## Rh₃Cu₃S₈ [R3̄m]
r2SCAN+D3(BJ)+SOC results
electronic density of states near the Fermi level (within about 0.4 eV): 0.625 states/eV per atom

## NbPt₆Sn [P4/mmm]
r2SCAN results
electronic density of states near the Fermi level (within about 0.4 eV): 0.572 states/eV per atom

## Co₃Si [P6₃/mmc]
PBEsol results
electronic density of states near the Fermi level (within about 0.4 eV): 1.344 states/eV per atom

## Ba₄BiSe₂ [I4₁/amd], substitutional lanthanum on the barium site, 1 in 16
r2SCAN results
electronic density of states near the Fermi level (within about 0.4 eV): 0.680 states/eV per atom

## HfPdZn₄ [P4/mmm], neutral palladium-on-zinc antisite (13-fold site), 24-atom cell
r2SCAN+SOC results
electronic density of states near the Fermi level (within about 0.4 eV): 0.454 states/eV per atom

## MgSc₂Al₉ [P4/mmm]
LDA results
electronic density of states near the Fermi level (within about 0.4 eV): 0.388 states/eV per atom

## TaWN₂ [Cmc2₁], substitutional bismuth on the tantalum site, 1 in 8
PBEsol results
electronic density of states near the Fermi level (within about 0.4 eV): 0.360 states/eV per atom

## La₂Ir₃AgSb₄ [C222], substitutional tin on the antimony site (site 3 of 3), 1 in 12
PBEsol results
electronic density of states near the Fermi level (within about 0.4 eV): 0.496 states/eV per atom

## Nb₃WO₆ [P1]
HSE06 results
remark: doubtful: the cell's symmetry or starting geometry may have kept it from a lower structure
electronic density of states near the Fermi level (within about 0.4 eV): 0.474 states/eV per atom

## Mg2Rh6C [Fm-3m], Ge substituting for C, 1 in 4
LDA results
electronic density of states near the Fermi level (within about 0.4 eV): 0.874 states/eV per atom

## YIn₂Sc₃Pd₆ [Immm]
optB88-vdW results
electronic density of states near the Fermi level (within about 0.4 eV): 0.581 states/eV per atom

## TiNb2TaC4 [P4/mmm], W substituting for Ti, 12.5% W
PBEsol results
electronic density of states near the Fermi level (within about 0.4 eV): 0.336 states/eV per atom

## SrFe₂P₄ [I4/mmm]
SG4 results
electronic density of states near the Fermi level (within about 0.4 eV): 0.571 states/eV per atom

## La₄InGa₂ [R3̄m]
LDA results
electronic density of states near the Fermi level (within about 0.4 eV): 0.956 states/eV per atom

## TiAl3-type Pd₃In [I4/mmm], substitutional scandium on the palladium site (site 2 of 2), 1 in 24
HSE06 results
electronic density of states near the Fermi level (within about 0.4 eV): 0.282 states/eV per atom

## L12 TiPt₃, substitutional iron on the titanium site, 1 in 8
r2SCAN results
remark: doubtful
electronic density of states near the Fermi level (within about 0.4 eV): 0.524 states/eV per atom

## Ta₆WC₇ [P1̄], neutral missing carbon atom (site 2 of 4), 42-atom cell
HSE06 results
electronic density of states near the Fermi level (within about 0.4 eV): 0.273 states/eV per atom

## φ-AgIn₂, substitutional ruthenium on the indium site, 6.25% Ru
HSE06 results
electronic density of states near the Fermi level (within about 0.4 eV): 0.363 states/eV per atom

## Sr₂Ga₂Ge [C2/m], neutral missing germanium atom, 30-atom cell
HSE06 results
electronic density of states near the Fermi level (within about 0.4 eV): 0.372 states/eV per atom

## ZrTi2Al5 [I4/mmm]
r2SCAN results
electronic density of states near the Fermi level (within about 0.4 eV): 0.480 states/eV per atom

## hafnium diboride [P3̄m1], substitutional aluminum on the boron site, 1 in 36
r2SCAN+D3(BJ)-ATM results
electronic density of states near the Fermi level (within about 0.4 eV): 0.091 states/eV per atom

## ScRhNiZn [F4̄3m], substitutional cobalt on the nickel site, 1 in 8
rev-vdW-DF2 results
remark: doubtful
electronic density of states near the Fermi level (within about 0.4 eV): 0.381 states/eV per atom

## Sc₃ZrSn₂ [P4̄m2]
PBEsol results
electronic density of states near the Fermi level (within about 0.4 eV): 0.854 states/eV per atom

## Li₂ReO₃ [R3̄c], neutral lithium-on-rhenium antisite, 48-atom cell
r2SCAN results
electronic density of states near the Fermi level (within about 0.4 eV): 0.167 states/eV per atom
spin polarization around the Fermi energy: 25.74 %
M_tot per cell: 11.96 μB
max. atomic spin moment m_s: 1.757 μB